Q: What does HISS give for TaSi2 (space group P3212)?
A: The N(E) within ~0.4 eV of EF is 0.233 states/eV per atom.

Task: estimate the HISS result for Mg substituting for Al (next to 5 As and 1 P) in GaAl6P3As4 (space group C2/m) (1 in 18).
Answer: N(E) within ~0.4 eV of EF 0.277 states/eV per atom

Q: What does GGA-PBEsol give for Ti8C3N4 (space group C2/m, #12)?
A: The N(E) within ~0.4 eV of EF is 0.329 states/eV per atom.

Q: What does r2SCAN+SOC give for a bismuth-for-tin substitution (Bi_{Sn}) in Pd2CuSn (space group P4/mmm, #123) (1 in 8)?
A: The N(E) within ~0.4 eV of EF is 0.419 states/eV per atom.

Q: What does vdW-DF3-opt1 give for an arsenic-for-germanium substitution (As_{Ge}) (next to 4 Si) in Sn3Ge2Si7 (space group Cm, #8) (1 in 6)?
A: The N(E) within ~0.4 eV of EF is 0.207 states/eV per atom.

Q: What does GGA-PBEsol give for Ag substituting for Au in Au2Sn3 (space group R-3c) (1 in 12)?
A: The N(E) within ~0.4 eV of EF is 0.442 states/eV per atom.

Task: estimate the OFR2 result for a cobalt-for-platinum substitution (Co_{Pt}) in 1T-PtTe2 (1 in 9).
Answer: N(E) within ~0.4 eV of EF 0.341 states/eV per atom

Q: What does GGA-PBEsol give for BaPb3 (space group R-3m, #166)?
A: The N(E) within ~0.4 eV of EF is 0.489 states/eV per atom.

Q: What does HSE give for an oxygen-for-nitrogen substitution (O_{N}) (next to 6 Ti) in VTiCN (space group R3m, #160) (1 in 8)?
A: The N(E) within ~0.4 eV of EF is 0.325 states/eV per atom.

Task: estimate the GGA-PBEsol result for a strontium-for-barium substitution (Sr_{Ba}) in NaBaNb2O6 (space group P4/mmm, #123) (25% Sr).
Answer: N(E) within ~0.4 eV of EF 0.175 states/eV per atom

Q: What does HSE give for Ti3MoCo2Si2Ge (space group Pm, #6)?
A: The N(E) within ~0.4 eV of EF is 0.355 states/eV per atom.

Q: What does rVV10 give for a bismuth-for-tellurium substitution (Bi_{Te}) (next to 1 Ti and 2 Zr) in ordered Zr0.5Ti0.5Te2 (space group P2/m, #10) (1 in 16)?
A: The N(E) within ~0.4 eV of EF is 0.528 states/eV per atom.

Q: What does GGA-PBEsol give for a zinc-for-indium substitution (Zn_{In}) in La6In2NO (space group Fm-3m, #225) (1 in 8)?
A: The N(E) within ~0.4 eV of EF is 0.614 states/eV per atom.

Task: estimate the HISS result for neutral selenium on the indium site (Se_{In}) (5-fold site) in In3Se2 (space group Fdd2, #43) (30-atom cell).
Answer: N(E) within ~0.4 eV of EF 0.186 states/eV per atom

Task: estimate the mTASK result for an iron-for-platinum substitution (Fe_{Pt}) in PtAu2 (space group I4/mmm, #139) (1 in 9) (remark: doubtful).
Answer: N(E) within ~0.4 eV of EF 0.425 states/eV per atom and net spin magnetisation per cell 4.141 μ_B

Q: What does r2SCAN+SOC give for Li substituting for Cu (site 3 of 4) in Mg3Cu8Zn (space group Cm) (1 in 24)?
A: The N(E) within ~0.4 eV of EF is 0.360 states/eV per atom.